DFT results

- SnGe3Si6 (R3m), (0001)-plane biaxial strain: +2.4%, cell clamped out of plane: DFT (LDA) energy relative to the unstrained cell 14.38 meV/atom, mean in-plane stress, positive in tension 4.172 GPa
- AlN, applied [0001]–[1-100] shear of +0.75%: DFT-r2SCAN energy relative to the unstrained cell 0.224 meV/atom, shear stress 0.930 GPa
- gamma-GaSe, +2.4% [1-100] uniaxial strain, lateral dimensions fixed: r2SCAN+D3(BJ) energy relative to the unstrained cell 4.298 meV/atom, uniaxial stress, positive in tension 2.416 GPa
- MgZnO2 (P4/nmm), +3% [100] uniaxial strain, lateral dimensions fixed: PET-OMAD-S (machine-learned potential) energy relative to the unstrained cell 7.648 meV/atom, uniaxial stress, positive in tension 8.079 GPa
- Ba3Sn2O7 (Cmmm), (001)-plane biaxial strain: +2%, cell clamped out of plane: rigid-ion Morse (force field) energy relative to the unstrained cell 8.024 meV/atom, mean in-plane stress, positive in tension 3.996 GPa
- Mg2Zn2S3Se (P3m1), uniaxial strain ε = -1% along [11-20]: PET-OMat-S (machine-learned potential) energy relative to the unstrained cell 0.439 meV/atom, uniaxial stress, positive in tension -0.644 GPa
- Bi2S2Se (R-3m), uniaxial strain ε = -0.8% along [1-100]: r2SCAN+D3(BJ) energy relative to the unstrained cell 0.369 meV/atom, uniaxial stress, positive in tension -0.550 GPa
- 4H-Ge, uniaxial strain ε = -2.4% along [11-20]: DFT (LDA) energy relative to the unstrained cell 5.130 meV/atom, uniaxial stress, positive in tension -3.135 GPa
- Cs4BaSr3Bi4 (I-42m), +0.8% biaxial strain in the (001) plane: DFT-r2SCAN energy relative to the unstrained cell 0.437 meV/atom, mean in-plane stress, positive in tension 0.167 GPa
- TlPF6 (R-3m), (0001)-plane biaxial strain: +1.6%, cell clamped out of plane: DFT-r2SCAN energy relative to the unstrained cell 1.115 meV/atom, mean in-plane stress, positive in tension 0.710 GPa
- PdAuIn2 (P-3m1), -3% (0001) biaxial strain: PET-OMat-S (machine-learned potential) energy relative to the unstrained cell 11.98 meV/atom, mean in-plane stress, positive in tension -2.541 GPa
- BaMgPd2Zn2 (P-3m1), +1% (11-20) biaxial strain: PET-OMat-S (machine-learned potential) energy relative to the unstrained cell 1.051 meV/atom, mean in-plane stress, positive in tension 0.748 GPa